DFT results

Crystal, Symmetry, System, Method, Remark, ¹⁴N Fermi contact hyperfine constant [MHz], ¹⁴N anisotropic hyperfine constant b (A∥ = a + 2b) [MHz]
beta-Si3N4, "P63/m, #176", "Ge dopant on a Si site (Ge_Si), charge -1, spin 1/2, about Cs symmetry, nucleus: N with 3 Si at 1.74 Å, 3.0 Å from the atom with the most spin", r²SCAN on HSE06 geometries, this charge is never the stable one; in a test radical the isotropic part was over 25% off the all-electron value, 5.05, 0.92